Calculated properties

## Pd2Ru5Si2Ge2 (P3m1, no. 156), fixed Ru5Ni2Si2Ge2 cell
PBEsol results
average DOS within approximately ±0.4 eV of the Fermi level: 0.640 states/eV per atom

## ordered Zr4CuAs0.5P0.5 (P4/m, no. 83)
PBEsol results
average DOS within approximately ±0.4 eV of the Fermi level: 0.899 states/eV per atom

## Al2TaTi3N2 (P-3m1, no. 164), uniaxial strain ∥ [11-20]: -1.5%
r2SCAN results
average DOS within approximately ±0.4 eV of the Fermi level: 0.362 states/eV per atom
ΔE vs. the undeformed cell: 2.995 meV per atom
longitudinal stress in uniaxial tension (+) or compression (−): -4.765 GPa

## CuNiLaNaAs2 (P-6m2, no. 187), +1.6% biaxial strain parallel to (0001)
r²SCAN+SOC results
average DOS within approximately ±0.4 eV of the Fermi level: 0.548 states/eV per atom